Simulation summary

Within r2SCAN+rVV10 with HSE06 band edges, cubic GaP(111)B on a trigonal La2O3(0001) substrate is found to have a hole barrier from GaP into La2O3 of 1.92 eV and an electron barrier from La2O3 into GaP of -1.15 eV.
trigonal SrZn2P2(10-11) on a tetragonal CuGaS2(101) substrate was studied in r2SCAN+rVV10 with HSE06 band edges, where its hole barrier from SrZn2P2 into CuGaS2 equals 1.18 eV and its electron barrier from CuGaS2 into SrZn2P2 equals 0.441 eV.
the cubic Xe(100)/cubic GeTe(100) interface was studied in r2SCAN+rVV10, where its work of interfacial separation equals 0.178 J/m^2, its d_min (film–substrate) equals 4.25 Å and its potential step due to the interface dipole equals -0.158 eV.
tetragonal CuInS2(110) on a cubic SrTiO3(110) substrate was studied in r2SCAN+rVV10 with HSE06 band edges, where its hole barrier from CuInS2 into SrTiO3 equals 2.23 eV and its electron barrier from SrTiO3 into CuInS2 equals 0.0878 eV.
hexagonal Co(0001) on rhombohedral InF3(0001) was studied in r2SCAN+rVV10 with HSE06 band edges (remark: this method failed a lab check: a barrier's change between two metals on one substrate), where its n-type Schottky barrier height equals 0.955 eV and its p-type Schottky barrier height equals 5.48 eV.
Within a dielectric-dependent hybrid with spin–orbit coupling, a BaSnO3/LaLuO3 heterostructure on Ba0.5Sr0.5ZrO3(001) is found to have a hole barrier from BaSnO3 into LaLuO3 of -0.802 eV, a calculated energy gap of BaSnO3 of 2.89 eV and a calculated energy gap of LaLuO3 of 6.60 eV.
Within r2SCAN+rVV10, the tetragonal CaMoO4(001)/stannite Ag2ZnSnS4(001) interface is found to have a work of interfacial separation of 0.510 J/m^2, a d_min (film–substrate) of 2.51 Å and a potential step due to the interface dipole of -0.149 eV.
Within r2SCAN+rVV10 with HSE06 band edges, tetragonal V3B2(201) on cubic AlAs(110) (remark: this method failed a lab check: a barrier's change between two metals on one substrate) is found to have an n-type Schottky barrier height of 0.731 eV and a p-type Schottky barrier height of 1.25 eV.
the cubic PbS(111)/InSe(0001) [P-6m2] interface was studied in r2SCAN+rVV10, where its work of interfacial separation equals 0.249 J/m^2, its d_min (film–substrate) equals 3.59 Å and its potential step due to the interface dipole equals -0.460 eV.
Within r2SCAN+rVV10 with HSE06 band edges, tetragonal Hf5Te4(110) on tetragonal CaHI(001) (remark: this method failed a lab check: a barrier's change between two metals on one substrate) is found to have an n-type Schottky barrier height of 0.489 eV and a p-type Schottky barrier height of 3.43 eV.
Within HSE06 with r2SCAN's spin-orbit shift, a BiTeCl/GeBi2Te4 van der Waals heterostructure (remark: unreliable, as it has next to no gap) is found to have a calculated energy gap of BiTeCl of 1.54 eV.
Within r2SCAN+rVV10 with HSE06 band edges, cubic Ge(110) on a cubic InSb(110) substrate is found to have a hole barrier from Ge into InSb of 0.409 eV and an electron barrier from InSb into Ge of 0.991 eV. Measurements on the interface of Ge with InSb find a valence band offset of 0 eV (in size, (110) face, amorphous Ge overlayer, photoemission) and a conduction band offset of 0.5 eV (in size, (110) face, amorphous Ge overlayer, photoemission).
Within r2SCAN+rVV10 with HSE06 band edges, fcc Au(111) on cubic ZnS(111)A (remark: this method failed a lab check: a barrier's change between two metals on one substrate) is found to have an n-type Schottky barrier height of 1.95 eV and a p-type Schottky barrier height of 1.45 eV. Measurements on Au on ZnS find a Schottky barrier for electrons of 2 eV (300 K).
δ-ZnCl2(010) on a tetragonal SrS2(001) substrate, lattice match 2 was studied in r2SCAN+rVV10 with HSE06 band edges, where its hole barrier from ZnCl2 into SrS2 equals -2.72 eV and its electron barrier from SrS2 into ZnCl2 equals 0.468 eV.
an InOCl/MoSi2N4 van der Waals heterostructure was studied in r2SCAN+rVV10 with HSE06 band edges, where its electron barrier from MoSi2N4 into InOCl equals -0.935 eV.
Within r2SCAN+rVV10, the orthorhombic Sr3P4(010)/wurtzite-stannite Cu2ZnSiS4(010) interface is found to have a work of interfacial separation of 0.683 J/m^2, a d_min (film–substrate) of 2.20 Å and a potential step due to the interface dipole of -0.809 eV.
Within hybrid DFT (HSE06), Si2C2H3Cl5 (P-1) is found to have a calculated band gap of 6.4 eV.
Within DFT (r2SCAN), Pd3Ba deposited on amorphous ZrO2 (remark: a learned potential made the glass) is found to have a vacuum work function of the electrode cleaved from the insulator of 2.36 eV and an unrelaxed work of adhesion of 1.62 J/m^2.
Within r2SCAN+rVV10 with HSE06 band edges, trigonal HfS2(0001) on a hexagonal MoSe2(0001) substrate is found to have a hole barrier from HfS2 into MoSe2 of -1.50 eV and an electron barrier from MoSe2 into HfS2 of -1.05 eV.
Within r2SCAN+rVV10, PbI2 monolayer supported on Tl(0001) is found to have a rigid work of separation of 0.269 J/m^2, an equilibrium interlayer distance deq of 3.43 Å, a contact work function of 3.58 eV and an E_vac(with sheet) − E_vac(without sheet) of 0.113 eV.
the orthorhombic LaRh(010)/fcc Cu(100) interface, lattice match 3 was studied in r2SCAN+rVV10, where its work of interfacial separation equals 2.18 J/m^2, its d_min (film–substrate) equals 2.63 Å and its work function difference (LaRh minus Cu) equals -1.72 eV.
Fm-3m NbN(100) on Pbcn CaB2O4(101) was studied in r2SCAN+rVV10 (remark: this method failed a lab check: work of separation), where its work of interfacial separation equals 1.10 J/m^2.
a TiNBr/Mo0.75W0.25S2 van der Waals heterostructure was studied in r2SCAN+rVV10 with HSE06 band edges (remark: this method failed a lab check: barrier for holes), where its hole barrier from Mo0.75W0.25S2 into TiNBr equals 0.801 eV.
C-type Gd2O3(110) on a cubic InP(110) substrate was studied in r2SCAN+rVV10 with HSE06 band edges (remark: 4f levels left out), where its hole barrier from Gd2O3 into InP equals -1.89 eV and its electron barrier from InP into Gd2O3 equals 2.12 eV.